First-principles data

orthorhombic VWO₄ (Cmmm), no spin | PBE | volume 10.6 Å³ per atom
MgZnO2 (P-4m2), -1% biaxial strain in the (001) plane | rigid-ion Morse (force field) | energy relative to the unstrained cell 0.545 meV/atom | mean in-plane stress, positive in tension -0.754 GPa